DFT results

MgCoPt2B in P4/mmm
functional: r2SCAN meta-GGA
crystallographic density D_x: 12.16 g/cm³
average distance from each atom to its closest neighbor: 2.162 Å
cell parameter a: 4.158 Å
unit cell dimension c: 3.826 Å
Pt-site bond length averaged over the 2 nearest neighbours: 2.079 Å